Task: estimate the r²SCAN+U result for CuGaF5 in Immm.
Answer: average net Bader charge per Cu atom 1.50 e, average net Bader charge per Ga atom 2.25 e and average net Bader charge per F atom -0.75 e

Q: What does r2SCAN give for LaY3Ni8 in R3m?
A: The average net Bader charge per La atom is 1.06 e, the average net Bader charge per Y atom is 1.49 e and the average net Bader charge per Ni atom is -0.69 e.

Q: What does r2SCAN give for TlBeB3O6 in Pna21?
A: The average net Bader charge per Tl atom is 0.81 e, the average net Bader charge per Be atom is 1.76 e, the average net Bader charge per B atom is 2.43 e and the average net Bader charge per O atom is -1.64 e.

Q: What does r²SCAN+rVV10 give for BaEuZnS3 in Cmcm?
A: The average net Bader charge per Ba atom is 1.48 e, the average net Bader charge per Eu atom is 1.50 e, the average net Bader charge per Zn atom is 0.81 e and the average net Bader charge per S atom is -1.27 e.

Task: estimate the r2SCAN result for HoAlGe in Cmcm.
Answer: average net Bader charge per Ho atom 1.45 e, average net Bader charge per Al atom 0.61 e and average net Bader charge per Ge atom -2.06 e

Q: What does r²SCAN+rVV10 give for Cs2Zn3SiAs4 in C222?
A: The average net Bader charge per Cs atom is 0.75 e, the average net Bader charge per Zn atom is 0.55 e, the average net Bader charge per Si atom is 0.99 e and the average net Bader charge per As atom is -1.04 e.

Q: What does r2SCAN give for La12MgAl3 in P4/mmm?
A: The average net Bader charge per La atom is 0.45 e, the average net Bader charge per Mg atom is -0.59 e and the average net Bader charge per Al atom is -1.58 e.

Q: What does r2SCAN give for PtAuSn6 in C2/m?
A: The average net Bader charge per Pt atom is -1.23 e, the average net Bader charge per Au atom is -0.99 e and the average net Bader charge per Sn atom is 0.37 e.

Task: estimate the r²SCAN+U result for TlSr2FeO5 in Cmc21.
Answer: average net Bader charge per Tl atom 1.49 e, average net Bader charge per Sr atom 1.60 e, average net Bader charge per Fe atom 1.75 e and average net Bader charge per O atom -1.29 e

Task: estimate the r2SCAN result for Y3ScAs4 in Cmmm.
Answer: average net Bader charge per Y atom 1.82 e, average net Bader charge per Sc atom 1.71 e and average net Bader charge per As atom -1.79 e

Q: What does r2SCAN give for EuC2O2N2 in R3c?
A: The average net Bader charge per Eu atom is 1.70 e, the average net Bader charge per C atom is 1.84 e, the average net Bader charge per O atom is -1.33 e and the average net Bader charge per N atom is -1.36 e.

Q: What does r2SCAN give for HfRh5As in P4/mmm?
A: The average net Bader charge per Hf atom is 1.82 e, the average net Bader charge per Rh atom is -0.38 e and the average net Bader charge per As atom is 0.08 e.

Task: estimate the r2SCAN result for Ta14Ni in P42/mnm.
Answer: average net Bader charge per Ta atom 0.08 e and average net Bader charge per Ni atom -1.14 e

Q: What does r²SCAN+rVV10 give for Na2TlAg3Br6 in C2/m?
A: The average net Bader charge per Na atom is 0.88 e, the average net Bader charge per Tl atom is 0.63 e, the average net Bader charge per Ag atom is 0.53 e and the average net Bader charge per Br atom is -0.66 e.

Q: What does r2SCAN give for NiAlAs in F-43m?
A: The average net Bader charge per Ni atom is -1.22 e, the average net Bader charge per Al atom is 2.03 e and the average net Bader charge per As atom is -0.81 e.

Task: estimate the r²SCAN+U result for LiCeF4 in I41/a.
Answer: average net Bader charge per Li atom 0.92 e, average net Bader charge per Ce atom 2.37 e and average net Bader charge per F atom -0.82 e